Calculated properties

Q: What does optB88-vdW give for a neutral missing Zn atom (v$_{Zn}$) (site 4 of 4) in rhombohedral Zn$_{4}$Mg$_{3}$Se$_{7}$ (R3m) (simulation box of 42 atoms)?
A: The theoretical gap between filled and empty levels is 0.000 eV.

Q: What does r2SCAN+rVV10 give for Cu2CdGeSe2Te2 (C2)?
A: The theoretical gap between filled and empty levels is 0.183 eV.

Q: What does r2SCAN+SOC give for monoclinic SnPb$_{2}$Mg$_{2}$S$_{5}$ (C2/m)?
A: The theoretical gap between filled and empty levels is 0.035 eV.

Q: What does DFT-PBEsol give for a N-on-O substitution (N$_{O}$) in orthorhombic PdRb$_{2}$O$_{2}$ (Immm) (on 1 of 14 sublattice sites)?
A: The theoretical gap between filled and empty levels is 0.438 eV.

Task: estimate the PBEsol+SOC result for Mg2Si (Fm-3m).
Answer: theoretical gap between filled and empty levels 0.106 eV

Task: estimate the DFT-HSE06 result for a Si-on-As substitution (Si$_{As}$) (site 1 of 4) in trigonal GaIn$_{5}$As$_{4}$Sb$_{2}$ (P3m1) (on 1 of 12 sublattice sites).
Answer: theoretical gap between filled and empty levels 0.000 eV

Q: What does r2SCAN50 give for a neutral missing Pd atom (v$_{Pd}$) (4-fold site) in orthorhombic ZnPd$_{3}$O$_{6}$ (Cmmm) (simulation box of 40 atoms)?
A: The theoretical gap between filled and empty levels is 3.404 eV, the net spin moment of the cell is 2 μB and the largest spin moment on one atom is 0.597 μB.

Task: estimate the optB86b-vdW result for a neutral Sb-on-Mg antisite defect (Sb$_{Mg}$) in tetragonal Mg$_{4}$KSb$_{3}$ (P4/mmm) (simulation box of 32 atoms).
Answer: theoretical gap between filled and empty levels 0.000 eV

Task: estimate the DFT-r2SCAN result for an As-on-Se substitution (As$_{Se}$) in orthorhombic Cd$_{2}$MgSSe$_{2}$ (Imm2) (on 1 of 10 sublattice sites).
Answer: theoretical gap between filled and empty levels 0.429 eV

Task: estimate the DFT (LDA) result for a neutral Ge interstitial in Ge5C (P-3m1) (36-atom cell).
Answer: theoretical gap between filled and empty levels 0.000 eV

Q: What does BLYP give for a neutral missing Hg atom (v$_{Hg}$) (site 1 of 4) in monoclinic Hg$_{4}$CdSe$_{3}$Te$_{2}$ (Cm) (simulation box of 30 atoms)?
A: The theoretical gap between filled and empty levels is 0.000 eV.

Q: What does DFT-r2SCAN give for Ge substituting for Bi in BaCuBi (P63/mmc) (1 in 8)?
A: The theoretical gap between filled and empty levels is 0.000 eV.

Q: What does SCAN0 give for S substituting for N in P4N3Cl11 (R3) (1 in 6)?
A: The theoretical gap between filled and empty levels is 2.852 eV, the net spin moment of the cell is 1 μB and the largest spin moment on one atom is 0.290 μB.

Task: estimate the DFT-HSE06 result for a Ge-on-Sb substitution (Ge$_{Sb}$) in rhombohedral BaSb$_{2}$B$_{2}$O$_{7}$ (R32) (on 1 of 8 sublattice sites).
Answer: theoretical gap between filled and empty levels 2.002 eV, net spin moment of the cell 1 μB and largest spin moment on one atom 0.122 μB

Q: What does r2SCAN0 give for a neutral missing In atom (v$_{In}$) (site 3 of 5) in orthorhombic In$_{2}$PAs (Pmm2) (simulation box of 32 atoms) (remark: doubtful: the moment doesn't fit the electron count, so bands are partly filled on this k-mesh)?
A: The theoretical gap between filled and empty levels is 0.000 eV, the net spin moment of the cell is 1.5 μB and the largest spin moment on one atom is 0.368 μB.

Task: estimate the DFT (LDA) result for Si substituting for Ga (site 1 of 3) in In2Ga5Sb7 (I-4m2) (1 in 10).
Answer: theoretical gap between filled and empty levels 0.000 eV

Task: estimate the DFT-PBEsol result for Co substituting for Cr in Na2ScCrSe4 (P2/m) (1 in 4).
Answer: theoretical gap between filled and empty levels 0.360 eV

Task: estimate the rVV10 result for a Br-on-S substitution (Br$_{S}$) (site 6 of 10) in trigonal Sn$_{2}$Ti$_{2}$ZrS$_{10}$ (P3m1) (on 1 of 30 sublattice sites) (remark: doubtful: the moment doesn't fit the electron count, so bands are partly filled on this k-mesh).
Answer: theoretical gap between filled and empty levels 0.000 eV

Q: What does MN12-SX give for a neutral missing Cr atom (v$_{Cr}$) in cubic AlCr (Fd$\bar{3}$m) (simulation box of 32 atoms)?
A: The theoretical gap between filled and empty levels is 0.000 eV and the largest spin moment on one atom is 3.514 μB.

Q: What does vdW-DF3-opt1 give for Zn substituting for Ga (next to 4 Sb) in Ga7P2As2Sb3 (P1) (1 in 14)?
A: The theoretical gap between filled and empty levels is 0.000 eV.

Task: estimate the vdW-DF3-opt2 result for Cl substituting for Se (site 7 of 8) in HfZr2TiSe8 (P3m1) (1 in 32).
Answer: theoretical gap between filled and empty levels 0.000 eV

Q: What does GW (G0W0 from r2SCAN) give for an I-on-S substitution (I$_{S}$) (site 2 of 3) in γ-lithium thiophosphate (on 1 of 16 sublattice sites)?
A: The theoretical gap between filled and empty levels is 2.100 eV.

Task: estimate the optB88-vdW result for a neutral missing Sb atom (v$_{Sb}$) (site 3 of 5) in monoclinic AlIn$_{5}$AsSb$_{5}$ (Cm) (simulation box of 36 atoms).
Answer: theoretical gap between filled and empty levels 0.000 eV

Q: What does DFT-PBEsol give for Ge substituting for Al (4-fold site) in Ca2Al2O5 (Ima2) (1 in 8)?
A: The theoretical gap between filled and empty levels is 0.285 eV.